Formula	Case	Theory	Remark	Bulk energy difference ΔE, parent phase minus monoclinic (P21/c) phase [meV per cation]
a free-standing (101) film of 8 cation layers cut from polar orthorhombic (Pca21) ZrO2	polar axis c, with 3 HF taken up on each face per 37 Å² cell	PBEsol on r²SCAN+rVV10 geometries	not checked against measurements	52.3
a free-standing (001) film of 6 cation layers cut from polar orthorhombic (Pca21) HfO2	polar axis c, with 3 H2O taken up on each face per 26 Å² cell, faces named by its polarization as cut	HSE06 on r²SCAN+rVV10 geometries	not checked against measurements	72.4
a free-standing (011) film of 8 cation layers cut from polar orthorhombic (Pca21) Hf0.5Zr0.5O2	polar axis c, Hf and Zr in alternate planes, with 3 × (O replaced by NH) on each face per 37 Å² cell	r²SCAN+rVV10	not checked against measurements	38.7